Calculated properties

Q: What does DLPNO-CCSD(T)/CBS//B3LYP-D4 plus ωB97M-V/SMD solvation with no outer waters and a literature proton hydration energy give for the aqueous-phase deprotonation [Ga(NH$_3$)(H$_2$O)$_5$]³⁺ → [Ga(NH$_3$)(OH)(H$_2$O)$_4$]²⁺ + H⁺ (remark: the same calculation in ωB97M-V/SMD missed its lab check; the method's mean absolute error on like measurements is 4.4 log units)?
A: The pKa value at 25 °C is -3.7.

Task: estimate the HSE06 on r²SCAN geometries result for an In atom (bonded to 4 O; 3.51 Å from the defect) at an O vacancy holding one H (charge +1; as H on metal; the missing O was bonded to 2 In, 1 Ga and 1 Zn; nearest metals In at 2.0 Å, Zn at 2.2 Å, In at 2.8 Å, Ga at 3.3 Å and Ga at 3.5 Å) in InGaZnO$_4$ (amorphous, quench rate = 270 K/ps) (remark: such values missed their lab check, which had only other elements; a learned potential made the glass; includes a lasting rearrangement of the glass).
Answer: indium-115 quadrupolar coupling C_Q -162 MHz